Computed values

[RPBE on rescaled rev-vdW-DF2 geometries] Ti in place of one Ir atom 2.2 Å below the stepped Ir(211) surface (remark: the same calculation in rev-vdW-DF2 missed its lab check on pure metals): substitution energy (Ti taken from solid Ti, Ir returned to solid Ir) = -2.91 eV, segregation energy (from the like site 4.6 Å deep, negative if this site is favored) = -0.49 eV
[PBE0-D3(BJ)//ωB97X-D3(BJ)] the gas-phase ligand exchange WCl5 + Zn(C2H5)2 → W(C2H5)Cl4 + Zn(C2H5)Cl (remark: not checked against measurements; strong spin-orbit coupling is left out): reaction enthalpy at 298 K = -84.2 kJ/mol
[optB88-vdW//r2SCAN+rVV10] wurtzite CoO(0001) with 5.7 bridging OH per nm² (a model of cobalt's native oxide), reaction Hf(OiPr)4 → Hf(OiPr)3* + OiPr* (Hf(OiPr)4 = tetraisopropoxohafnium), 1.40 nm² cell (remark: r2SCAN+rVV10 missed its lab check on barriers; includes a rearrangement of the surface; the saddle may be that of another motion; this method nearly closes the oxide's gap): activation barrier (from the adsorbed state) = 0.88 eV
[scalar-relativistic MP2] an isolated pair of neutral Fe and Rb atoms, lowest electronic state found, relative to the separate atoms (remark: not checked against measurements): interaction energy (0.8 Å apart) = 301.8 eV, interaction energy (0.9 Å apart) = 177.8 eV, interaction energy (1 Å apart) = 109.1 eV, interaction energy (1.1 Å apart) = 67.72 eV, interaction energy (1.2 Å apart) = 42.37 eV, interaction energy (1.8 Å apart) = 3.086 eV
[rev-vdW-DF2] iPr-dad adsorbed on Co/Si-terminated CoSi(100), iPr-dad: 1,4-diisopropyl-1,4-diazabutadiene (remark: this method missed its lab check on binding energies): harmonic free energy of adsorption at 10 Pa (200 °C) = -1.23 eV, harmonic free energy of adsorption at 10 Pa (300 °C) = -0.91 eV, harmonic free energy of adsorption at 10 Pa (400 °C) = -0.58 eV
[optB88-vdW on rev-vdW-DF2 geometries] bare (101)-oriented anatase TiO2 substrate, ordered monolayer of the sulfonic acid C6H6O3S (R-SO3H → RSO3* + H*, R = phenyl, H* on a surface anion), 3.45 molecules per nm², 2 per cell (remark: this kind of calculation missed its lab check; such changes were mostly too negative): change in work function on coating (the step in the vacuum level, with no band bending) = -1.16 eV
[r2SCAN-D4//ωB97X-D3(BJ)] H⁻ production by DEA to gas-phase AcOH with OAc as the neutral fragment, parent molecule: acetic acid (remark: not checked against measurements): thermochemical threshold energy at 0 K = 3.56 eV
[PBEsol ΔSCF on r2SCAN+rVV10 geometries] pristine α-Al2O3(0001), O atom (bonded to H and C, and to Al of the surface) of intact adsorbed EtOH, coverage 0.73 per nm²: core-level O 1s binding energy (from the vacuum level of the adsorbate-free surface, calibrated to one measured line) = 539.87 eV, core-level O 1s binding-energy shift (relative to the substrate's own line) = 4.41 eV
[HSE06] baddeleyite-type HfO2, Mo on the Hf site (MoHf), charge +1, spin 1/2, about C1 symmetry, nucleus: O with 1 Mo at 2.05 Å and 3 Hf at 2.18 to 2.29 Å, 2.05 Å from the atom with the most spin: isotropic ¹⁷O hyperfine coupling a = 0.81 MHz, axial ¹⁷O hyperfine coupling b (A∥ = a + 2b) = -3.77 MHz, quadrupole coupling eQVzz/h of ¹⁷O = -2.72 MHz, field-gradient asymmetry η = 0.73, net spin on the atom (in its Voronoi cell) = 0.018 electrons, net p spin on the atom (in its PAW sphere) = 0.002 electrons
[LAK ΔSCF on r2SCAN geometries] amorphous indium gallium zinc oxide with an atomic ratio of In:Ga:Zn = 3:1:2, In atom (neighbours O at 2.11, 2.13, 2.30, 2.32 and 2.33 Å; H at 1.82 Å; nearest metal Zn at 3.03 Å; 1.82 Å from the defect) at an O vacancy holding two H (charge 0; as two H on metals; the missing O was bonded to 4 In; nearest metals In at 1.9 Å, In at 2.2 Å, In at 2.4 Å, In at 2.4 Å and Ga at 3.4 Å) (remark: not checked against measurements; a learned potential made the glass): core-level In 3d binding-energy shift (relative to its element's mean in the defect-free film) = 0.25 eV
[r2SCAN+rVV10] Si0.5Ge0.5(100)-(2×1), with one F on each dimer atom, etch step (*Ge)SiF3 → *GeF + SiF2(g) (SiF2 leaving; once the site has reacted with 2 F2), at a site where one Si atom starts bonded to F at 1.56, F at 1.59, F at 1.59, Ge at 2.36 Å, 1.22 nm² cell (remark: this method missed its lab check on barriers; a lower path may exist; one random arrangement of the alloy; other bonds change too; the products lie above the transition state; the saddle covers only part of the step; the saddle may be that of another motion): activation barrier = 2.73 eV, overall barrier (largest rise from any state to a later one, desorption included) = 3.46 eV
[TASK] near-interface N vacancy in Al2O3/GaN(0001), 6.2 Å into the GaN from interface 2, the N face, (000-1), of GaN against Al2O3, at a site bonded to 4 Ga (remark: one site in one model; the same calculation in HSE06 missed its lab check): effective correlation energy U (charge +2) = -0.16 eV, effective correlation energy U (charge +1) = 2.82 eV, effective correlation energy U (charge 0) = 0.09 eV
[B3LYP-D4/C-PCM] fourth transition state in the aqueous cleavage of the Si-O bond of Si(OH)3-OGe(OH)3 (a cluster model of SiGe's oxide) by water (helped by H3PO4), 3 further explicit waters, etchant at 1 mol/L, associative path; at this point: Si-O breaks: Si-O distance (bond to the leaving group) = 2.218 Å, magnitude of the imaginary frequency = 120 cm-1
[r2SCAN ΔSCF] non-crystalline In-Zn oxide of metal composition In:Zn = 5:1, In atom (with a share of the trapped electrons; neighbours O at 2.10, 2.19, 2.32, 2.34 and 2.47 Å; nearest metal In at 2.84 Å; 2.22 Å from the defect) at an O vacancy (charge 0; the missing O was bonded to 4 In; nearest metals In at 2.1 Å, In at 2.2 Å, In at 2.6 Å, In at 2.7 Å and Zn at 3.3 Å) (remark: not checked against measurements; a learned potential made the glass; the structure isn't a minimum in HSE06): core-level In 3d binding-energy shift (relative to its element's mean in the defect-free film) = -0.19 eV
[a collision-limit estimate on CCSD(T)//PBE0-D3(BJ)] gas-phase reaction SiMe3(SiH3) → SiMe3 + SiH3 (remark: not checked against measurements): log10 of an upper bound on the high-pressure rate constant in s⁻¹ (200 °C) = -17.5, log10 of an upper bound on the high-pressure rate constant in s⁻¹ (300 °C) = -11.3, log10 of an upper bound on the high-pressure rate constant in s⁻¹ (400 °C) = -6.9
[rev-vdW-DF2] adlayer of MoCp on Mo(110), 1.75 nm² cell (remark: not checked against measurements; at best metastable in rev-vdW-DF2; a forced packing, past saturation): mean formation energy per adsorbate (4.6 per nm², against Mo(s), CH4(g) and H2(g)) = 5.15 eV
[LAK ΔSCF on r2SCAN geometries] amorphous-phase InGaZnO4, Zn atom (with a share of the trapped electrons; neighbours O at 1.99, 2.00 and 2.18 Å; nearest metal Ga at 2.51 Å; 1.81 Å from the defect) at an O vacancy (charge 0; the missing O was bonded to 1 In, 1 Ga and 2 Zn; nearest metals Ga at 1.7 Å, Zn at 1.8 Å, Zn at 2.3 Å, In at 2.4 Å and Zn at 3.2 Å) (remark: not checked against measurements; a learned potential made the glass): core-level Zn 2p binding-energy shift (relative to its element's mean in the defect-free film) = -0.22 eV
[LC-ωPBE-D3(BJ)/SMD//B3LYP-D4] oxidation of the Si-Si bond in the silicon cluster model Si(OH)3-SiH3 by aqueous H2O2/NH3, 3 further explicit waters, etchant at 1 mol/L, its parts already together, multistep oxidation (remark: this method missed its lab check): Gibbs energy of the reactant complex relative to the separated reactants (25 °C) = 27.5 kJ/mol, Gibbs energy of the first transition state relative to the separated reactants (Si-O forms, 25 °C) = 50.1 kJ/mol, Gibbs energy of the intermediate relative to the separated reactants (adduct, 25 °C) = 38.5 kJ/mol, Gibbs energy of the second transition state relative to the separated reactants (Si-O forms, Si-Si breaks, O-O breaks and H transfer, 25 °C) = 77.9 kJ/mol, Gibbs energy of the product complex relative to the separated reactants (25 °C) = -514.6 kJ/mol
[PBEsol ΔSCF on r2SCAN geometries] 2H-WSe2 (P63/mmc, hexagonal), N on the Se site complexed with N on the Se site (NSe–NSe), 2H polytype, at the measured lattice, charge 0, atom: Se with 3 W at 2.54 to 2.58 Å and 2 N at 3.21 to 3.22 Å, 3.2 Å from the defect (remark: such values missed their lab check, which had only other elements): core-level Se 3d binding-energy shift (relative to the perfect crystal) = -0.23 eV
[ωB97X-D3(BJ)] gas-phase reaction SiCl(CH3)3 + SiH3OSiOSiH3 → Si(CH3)3(SiCl(OSiH3)2), second reactant: a molecular model of a twofold Si, which is a silylene; surface modeled: silica: activation entropy at 298 K and 1 bar (from separated reactants, singlet path) = -180.8 J/(mol K), zero-point contribution to the activation enthalpy (from separated reactants, singlet path) = 3.6 kJ/mol
[ωB97X-D3(BJ)] gaseous c-C4F6⁻, doublet, anion of: hexafluorocyclobutene: lowest Hirshfeld spin population on one C atom = 0.04, highest Hirshfeld spin population on one C atom = 0.38
[harmonic transition-state theory on optB88-vdW//rev-vdW-DF2] reaction BOCH(CH2N(CH3)2)(CH3)* → dmap* + B* on Ni(111), dmap: 1-dimethylamino-2-propoxide (remark: the same calculation in rev-vdW-DF2 missed its lab check on barriers): log10 of the forward rate constant in s⁻¹ (200 °C) = -12.0, log10 of the forward rate constant in s⁻¹ (300 °C) = -7.7, log10 of the forward rate constant in s⁻¹ (400 °C) = -4.7, log10 of the backward rate constant in s⁻¹ (300 °C, per site at unit coverages) = 4.4
[r2SCAN+rVV10] dried amorphous SiO2, with strained, exposed Si and 1.4 free OH per nm², C atom (bonded to 2 O and C) of intact adsorbed tBuCOOH, coverage 0.69 per nm² (remark: one small patch, and a learned potential made the glass; the surface is metastable, as it has a lower form; at best metastable, as a reacted form is lower): shortest bond length C-O = 1.27 Å, longest bond length C-O = 1.28 Å, bond length C-C = 1.50 Å, height above the adsorbate-free surface's top heavy atom = 0.4 Å
[r2SCAN] β-Si3N4, Ge on the Si site complexed with a vacancy on the N sublattice (GeSi–VN), on the N site with 3 Si neighbours at a mean 1.74 Å, net spin 1 μB at charge -2 and 0 μB at charge -3, in a metastable form at charge -2 (remark: it has rearranged away from the named sites): mass-weighted displacement ΔQ between the charge states (-2/-3) = 2.55 amu^½ Å, largest displacement of an atom between the charge states (-2/-3) = 0.25 Å
[optB88-vdW//r2SCAN+rVV10] clean ruthenium (0001) surface, reaction Ru(EtCp)2 → C14H17Ru* + H* (by C-H scission; Ru(EtCp)2 = bis(ethylcyclopentadienyl)ruthenium) at a full inhibitor layer of 1,2,4-triazole (bound by triazole → C2H3N3*; 3.8 per nm²), 1.57 nm² cell (remark: not checked against measurements; the inhibitors move aside, over an unknown barrier): reaction energy (from the separated reactants to the adsorbed products) = -0.13 eV
[ωB97M-V//ωB97X-D3(BJ)] gas-phase dissociation AsHEt → AsH + C2H5 (remark: not checked against measurements): bond dissociation energy at 0 K = 2.39 eV
[r2SCAN] GaN, B on the Ga site complexed with F on the N site (BGa–FN), charge +2, Cs symmetry, local vibrational mode: the 5th highest of 9, mostly of atoms other than the defect's B and F, in a phonon gap: share of the mode's kinetic energy (on an N 1.53 Å from the defect's B, the higher in share of 2 such) = 0.52, share of the mode's kinetic energy (on an N 1.53 Å from the defect's B, the lower in share of 2 such) = 0.18, share of the mode's kinetic energy (on an N 1.52 Å from the defect's B) = 0.12
[r2SCAN+rVV10//rev-vdW-DF2] Ti(HCl)CpN adsorbed on N/Ti-terminated TiN(100) (remark: the same calculation in rev-vdW-DF2 missed its lab check; some starts fell apart, so it may be short-lived): formation energy (against Ti(s), CH4(g), HCl(g), NH3(g) and H2(g)) = 8.20 eV
[rev-vdW-DF2] acetylacetonate (acac) adlayer on Ni/Si-terminated NiSi(111), 1.54 nm² cell, acac: acetylacetonate (remark: not checked against measurements; a forced packing, past saturation): mean formation energy per adsorbate (3.2 per nm², against CH4(g), H2O(g) and H2(g)) = 3.86 eV
[ωB97X-D3(BJ)] SiCl(CH3)3 + SiH3 → Si(CH3)3 + SiH3Cl (abstraction, gas phase): Si-Cl distance (new bond in the second product) = 2.05 Å, Si-Cl Mayer bond order (new bond in the second product) = 1.13, Hirshfeld charge on the Si in the second product = 0.34 e
[r2SCAN+rVV10] O on N's site beside a vacancy of N in free-standing monolayer h-BN (remark: such values missed their lab check): transition level above valence band (+2/+1) = -0.52 eV, transition level relative to the vacuum level (+2/+1) = -6.56 eV, transition level above valence band (+1/0) = 0.76 eV, transition level relative to the vacuum level (+1/0) = -5.28 eV, transition level above valence band (0/-1) = 3.79 eV, transition level relative to the vacuum level (0/-1) = -2.26 eV
[r2SCAN+rVV10] a 5-atom Cu cluster on monolayer 1T-SnS2 (remark: this method missed its lab check; reactions weren't searched for, so a lower one may exist): energy of a form that breaks surface bonds, relative to the lowest intact form = -3.02 eV